DFT results

Crystal; Symmetry; Case; Theory; Calculated electronic band gap [eV]
Sn2Ge5Se3Te4; Cm; under biaxial strain of +2% in the (100) plane; HSE06; 0.29
strontium bismuth oxide (Sr3Bi2O8); R-3m; -; HSE06; 2.89